Computed values

r²SCAN+rVV10 with HSE06 band edges gives Fm-3m ScN(100) on P-3m1 Tm2O2S(0001) (remark: 4f levels left out) a valence-band edge of ScN above that of Tm$_{2}$O$_{2}$S of 1.51 eV and a conduction-band edge of ScN above that of Tm$_{2}$O$_{2}$S of -1.70 eV.
r²SCAN+rVV10 with HSE06 band edges gives HfZrO$_{4}$ (001) (P$\bar{1}$) [baddeleyite (001)] deposited on HfO$_{2}$ (110) (Fm$\bar{3}$m), fit 2 a valence-band edge of HfZrO$_{4}$ above that of HfO$_{2}$ of -0.749 eV and a conduction-band edge of HfZrO$_{4}$ above that of HfO$_{2}$ of -0.813 eV.
r²SCAN+rVV10 with HSE06 band edges predicts that YF$_{3}$ (010) (Pnma) deposited on CdSe (110) (F$\bar{4}$3m) has a valence-band edge of YF$_{3}$ above that of CdSe of -4.73 eV and a conduction-band edge of YF$_{3}$ above that of CdSe of 4.20 eV.
r²SCAN+rVV10 with HSE06 band edges predicts that Ag2BaSnSe4(001) with a RbNdO2(10-14) overlayer (remark: 4f levels left out) has a valence-band edge of RbNdO$_{2}$ above that of Ag$_{2}$BaSnSe$_{4}$ of -0.299 eV and a conduction-band edge of RbNdO$_{2}$ above that of Ag$_{2}$BaSnSe$_{4}$ of 3.62 eV.
r²SCAN+rVV10 with HSE06 band edges predicts that CdGeAs$_{2}$ (100) (I$\bar{4}$2d) deposited on InP (100) (F$\bar{4}$3m), fit 2 has a valence-band edge of CdGeAs$_{2}$ above that of InP of 0.489 eV and a conduction-band edge of CdGeAs$_{2}$ above that of InP of -0.439 eV.
r²SCAN+rVV10 with HSE06 band edges gives K$_{2}$Pt (111) (Fm$\bar{3}$m) deposited on LaGaO$_{3}$ (110) (Pnma) a valence-band edge of K$_{2}$Pt above that of LaGaO$_{3}$ of 3.09 eV and a conduction-band edge of K$_{2}$Pt above that of LaGaO$_{3}$ of -0.585 eV.
r²SCAN+rVV10 with HSE06 band edges gives Cu$_{2}$HgSiTe$_{4}$ (001) (I$\bar{4}$2m) deposited on InBr (110) (Cmcm), fit 2 a valence-band edge of Cu$_{2}$HgSiTe$_{4}$ above that of InBr of 0.0372 eV and a conduction-band edge of Cu$_{2}$HgSiTe$_{4}$ above that of InBr of -0.575 eV.
r²SCAN+rVV10 with HSE06 band edges gives K$_{2}$PtS$_{2}$ (011) (Immm) deposited on InP (100) (F$\bar{4}$3m), fit 2 a valence-band edge of K$_{2}$PtS$_{2}$ above that of InP of -0.102 eV and a conduction-band edge of K$_{2}$PtS$_{2}$ above that of InP of 0.920 eV.
r²SCAN+rVV10 with HSE06 band edges gives SnF$_{3}$ (100) (Fm$\bar{3}$m) deposited on GaSb (100) (F$\bar{4}$3m) a valence-band edge of SnF$_{3}$ above that of GaSb of -3.61 eV and a conduction-band edge of SnF$_{3}$ above that of GaSb of -0.258 eV.
r²SCAN+rVV10 with HSE06 band edges predicts that Cs$_{2}$PbCl$_{6}$ (110) (Fm$\bar{3}$m) deposited on InP (110) (F$\bar{4}$3m) has a valence-band edge of Cs$_{2}$PbCl$_{6}$ above that of InP of -2.18 eV and a conduction-band edge of Cs$_{2}$PbCl$_{6}$ above that of InP of -1.14 eV.
r²SCAN+rVV10 with HSE06 band edges predicts that Sr$_{3}$Sn$_{2}$O$_{7}$ (001) (Cmcm) deposited on CuGaSe$_{2}$ (103) (I$\bar{4}$2d) has a valence-band edge of Sr$_{3}$Sn$_{2}$O$_{7}$ above that of CuGaSe$_{2}$ of -2.61 eV and a conduction-band edge of Sr$_{3}$Sn$_{2}$O$_{7}$ above that of CuGaSe$_{2}$ of 0.160 eV.
r²SCAN+rVV10 with HSE06 band edges gives Imma Ca3GeO(110) on Fd-3m Si(111), fit 3 a valence-band edge of Ca$_{3}$GeO above that of Si of 0.594 eV and a conduction-band edge of Ca$_{3}$GeO above that of Si of 0.0878 eV.
r²SCAN+rVV10 with HSE06 band edges gives Bi$_{2}$In$_{4}$S$_{9}$ (100) (P2$_{1}$/m) deposited on In$_{4}$Se$_{3}$ (100) (Pnnm) a valence-band edge of Bi$_{2}$In$_{4}$S$_{9}$ above that of In$_{4}$Se$_{3}$ of -2.18 eV and a conduction-band edge of Bi$_{2}$In$_{4}$S$_{9}$ above that of In$_{4}$Se$_{3}$ of -0.496 eV.
r²SCAN+rVV10 with HSE06 band edges gives CdSe (110) (F$\bar{4}$3m) deposited on SnO$_{2}$ (110) (P4$_{2}$/mnm) a valence-band edge of CdSe above that of SnO$_{2}$ of 2.02 eV and a conduction-band edge of CdSe above that of SnO$_{2}$ of 0.560 eV.
r²SCAN+rVV10 with HSE06 band edges gives ZnO (11$\bar{2}$0) (P6$_{3}$mc) deposited on LaNbO$_{4}$ (010) (C2/c) a valence-band edge of ZnO above that of LaNbO$_{4}$ of 1.39 eV and a conduction-band edge of ZnO above that of LaNbO$_{4}$ of -1.35 eV.
r²SCAN+rVV10 with HSE06 band edges predicts that SmSF (001) (P4/nmm) deposited on InN (10$\bar{1}$0) (P6$_{3}$mc) (remark: 4f levels left out) has a valence-band edge of SmSF above that of InN of 0.407 eV and a conduction-band edge of SmSF above that of InN of 1.76 eV.
r²SCAN+rVV10 with HSE06 band edges gives SrNb$_{6}$O$_{16}$ (010) (Amm2) deposited on Bi$_{2}$Se$_{3}$O$_{10}$ (100) (C2/c) a valence-band edge of SrNb$_{6}$O$_{16}$ above that of Bi$_{2}$Se$_{3}$O$_{10}$ of 0.317 eV and a conduction-band edge of SrNb$_{6}$O$_{16}$ above that of Bi$_{2}$Se$_{3}$O$_{10}$ of -1.23 eV.
r²SCAN+rVV10 with HSE06 band edges predicts that R-3m RbLuS2(10-14) on Fd-3m Ge(110) has a valence-band edge of RbLuS$_{2}$ above that of Ge of -1.92 eV and a conduction-band edge of RbLuS$_{2}$ above that of Ge of 0.638 eV.
r²SCAN+rVV10 with HSE06 band edges gives HfO$_{2}$ (111) (P2$_{1}$/c) deposited on XeF$_{2}$ (101) (I4/mmm) a valence-band edge of HfO$_{2}$ above that of XeF$_{2}$ of 1.22 eV and a conduction-band edge of HfO$_{2}$ above that of XeF$_{2}$ of 3.00 eV.
r²SCAN+rVV10 with HSE06 band edges gives GaP (100) (F$\bar{4}$3m) deposited on As$_{2}$O$_{5}$ (100) (P2$_{1}$2$_{1}$2$_{1}$) a valence-band edge of GaP above that of As$_{2}$O$_{5}$ of 3.83 eV and a conduction-band edge of GaP above that of As$_{2}$O$_{5}$ of 2.26 eV.
r²SCAN+rVV10 with HSE06 band edges predicts that Fm-3m Ba2MgWO6(111) on Cmcm Ta3N5(110) has a valence-band edge of Ba$_{2}$MgWO$_{6}$ above that of Ta$_{3}$N$_{5}$ of -1.71 eV and a conduction-band edge of Ba$_{2}$MgWO$_{6}$ above that of Ta$_{3}$N$_{5}$ of 0.339 eV.
r²SCAN+rVV10 with HSE06 band edges predicts that CsS (011) (Immm) deposited on InGaO$_{3}$ (0001) (P6$_{3}$/mmc) has a valence-band edge of CsS above that of InGaO$_{3}$ of 3.34 eV and a conduction-band edge of CsS above that of InGaO$_{3}$ of 2.74 eV.
r²SCAN+rVV10 with HSE06 band edges gives ZnO (11$\bar{2}$0) (P6$_{3}$mc) deposited on TiO$_{2}$ (112) (I4$_{1}$/amd) a valence-band edge of ZnO above that of TiO$_{2}$ of 0.354 eV and a conduction-band edge of ZnO above that of TiO$_{2}$ of -0.717 eV. Measurements on the interface of TiO2 with ZnO find a valence band offset of 0.57 eV (ZnO's edge is the higher, TiO2 is anatase) and a conduction band offset of 0.1 eV (ZnO's edge is the higher, nanostructure, ZnO nanosheets on rutile TiO2 nanowires, XPS and optical gaps).
r²SCAN+rVV10 with HSE06 band edges gives Fd-3m Si(100) on Fm-3m NaCl(100) a valence-band edge of Si above that of NaCl of 3.72 eV and a conduction-band edge of Si above that of NaCl of -1.85 eV.